Simulation summary

BHoPt4 (space group P6/mmm) by DFT-r2SCAN → cell volume per atom 16.0 Å^3/atom
AsB2P (space group I-42d) by r2SCAN+rVV10 → crystallographic density Dx 4.21 g cm⁻³, decomposition energy (negative if stable) 9 meV atom⁻¹, atomization energy per atom 5.11 eV/atom
Au3Rh3Sc2 (space group P4mm), spin-orbit: if heavy by Eliashberg theory (on r2SCAN's linear response, with PBEsol's spin-orbit correction) → r2SCAN superconducting transition temperature from isotropic Eliashberg theory including any spin-orbit correction 0.2 K, anisotropic Migdal–Eliashberg critical temperature Tc (r²SCAN, SOC-corrected where applicable) 0.3 K, r2SCAN e-ph coupling parameter λ (incl. SOC correction, if any) 0.39, Allen-Dynes logarithmic average frequency ωln (r2SCAN, any SOC correction included) 15.3 meV, Sommerfeld coefficient γ (r2SCAN, SOC-corrected where applicable) 21.31 mJ/(mol K²), clean-limit London penetration depth (r2SCAN, with any spin-orbit correction) 64 nm
Ga4LaRh (space group Cmcm), (130) surface by DFT-r2SCAN → vacuum work function 4.00 eV
ordered ZnTe0.25S0.75 (space group Pmn2_1) by perturbation theory (r2SCAN) → high-frequency dielectric constant used as input to AMSET 6.0
Ca2ZnAsN (space group Fmmm) by DFT-HSE06 → magnetic moment per atom 0.00 Bohr magnetons per atom
InRuO4 (space group P21/c) by DFT-HSE06 → calculated minimum direct band gap 1.90 eV
BiIrO4 (space group C2/c) by DFT-r2SCAN → bulk modulus 109 GPa
AgZn2F5 (space group Cmcm) by DFT-HSE06 → calculated minimum direct band gap 3.42 eV
GdBi4O8 (space group Cm) by DFT-r2SCAN → E_form -1.62 eV/atom
HgIn4P4S (space group R3m) by Boltzmann equation in r2SCAN → r2SCAN BTE coherent share of κ_lat at 300 K 1.36 %, ⟨Γ/ω⟩ (phonon BTE, r2SCAN, 300 K) 1.81 %
Mo, (411) surface by DFT-r2SCAN → E_surf 3.34 J/m² [observed: Mo (bcc, Im-3m): mean surface energy 2.2 J/m²]
As2GeMg (space group I-42d), temperature: 600 by DFT-HSE06 → HSE06 lattice thermal conductivity κ_lat in the c direction at 600 K from the phonon Boltzmann equation 7.69 W m-1 K-1
Rh2In2Sn (space group P-3m1) by r2SCAN+rVV10 → cell volume per atom 18.9 Å^3/atom
F6In2Mn (space group Imma) by r2SCAN+rVV10 → magnetic moment per atom 0.00 Bohr magnetons per atom
InS3Sb (space group Pnma) by G0W0@r2SCAN, with spin-orbit coupling where it matters, averaged at 300 K, over all directions → mean effective mass of conduction electrons from one-shot GW 0.43 mₑ